GeSiN2O (space group P21), (001) surface, 9.7 Å film / RPBE / electron affinity: 3.74 eV
Ge3Si (space group #115) / LDA / volume: 21.2 Å³/atom
thallium gallium diselenide (space group #140) / RPBE / hole mass (harmonic mean over directions): 0.694 m_e
CaF2-type platinum dialuminide, neutral missing Al atom, 24-atom simulation cell, Pt-rich chemical potentials / MACE-MPA-0 (machine-learned potential) / formation energy: 0.95 eV
Fe2GeS2Se (space group #7), (0 1 0) slab, thickness t = 5.6 Å / PBEsol (remark: doubtful) / work function: 4.45 eV
In2GaAlN4 (space group #82), Hg at the Ga position, on 1 of 4 sublattice sites / AM05 / calculated widest gap near the Fermi level: 0.541 eV / calculated gap between filled and empty levels: 0.000 eV
SnGeCSi5 (space group #1), Al at the Ge position, on 1 of 4 sublattice sites / LDA (remark: doubtful: it includes the strain energy of another functional's geometry) / substitution energy: 0.14 eV
GeSiO4 (space group #5) / r2SCAN / lattice constant a: 8.893 Å / lattice constant b: 5.022 Å / lattice constant c: 8.405 Å
Ni2GeSi (space group #31), (1 0 0) slab, thickness t = 8.5 Å / PBE / density of states within about 0.2 eV of the Fermi level: 0.473 states/eV per atom
Ni3Cd2Sn2 (space group #12) / TPSS / density of states within about 0.4 eV of the Fermi level: 0.597 states/eV per atom
Al5GaP2As3Sb (space group Cm), Zn substituting for Al (next to 1 As, 1 P and 2 Sb), 10% Zn / r2SCAN / lattice constant a: 14.99 Å / lattice constant b: 3.940 Å / lattice constant c: 9.655 Å / mean distance from the doped site to its 4 nearest neighbours: 2.496 Å / change in volume per atom: -0.693 %
cadmium chloride (space group #115), atomically thin sheet, layer count 1 / PBE+D3(BJ) / electron affinity: 4.29 eV
WMoGeSi3 (space group #99), neutral Si-on-Ge antisite defect, 24-site supercell, all Δμ = 0 relative to the elemental phases / r2SCAN (remark: doubtful: it includes the strain energy of another functional's geometry) / formation energy: -0.74 eV
GeSiC2 (space group R3m) / PET-MAD-S 1.6 (machine-learned potential) / volume: 11.5 Å³/atom
CdHgS2 (space group #156), P at the S position (next to 1 Cd and 3 Hg), on 1 of 18 sublattice sites / B3LYP / net spin moment of the cell: 1 μB / largest spin moment on one atom: 0.122 μB
violarite (FeNi2S4) (space group #227) / PBEsol / formation energy: -0.49 eV/atom
Hf3ZrTi2C3N3 (space group #157) / rVV10 / calculated band gap: 0.00 eV
TiTa2MoSi8 (space group #25) / PBEsol / calculated band gap: 0.00 eV
HZO (space group #65), (1 0 0) slab, thickness t = 13.7 Å / CHGNet 0.3.0 (machine-learned potential) / surface energy: 0.82 J/m2
SnSi5Ge6 (space group #25), neutral native Sn interstitial, 24-site supercell, all Δμ = 0 relative to the elemental phases / r2SCAN (remark: doubtful: it includes the strain energy of another functional's geometry) / formation energy: 4.17 eV
MgCdTe2 (space group #160), (11-20) slab, thickness t = 7.0 Å / HSE06 / calculated smallest direct gap: 2.624 eV
SbBr3 (space group C2/m), sheet, 1 layer / HSE06 / ionization energy: 7.24 eV
ZrTi3N4 (space group #166), (11-20) slab, thickness t = 6.1 Å / r2SCAN (remark: doubtful: it includes the strain energy of another functional's geometry) / surface energy: 2.84 J/m2
ScLiSn (space group F-43m), Pb substituting for Li, 1 in 8 / revPBE / density of states within about 0.4 eV of the Fermi level: 0.363 states/eV per atom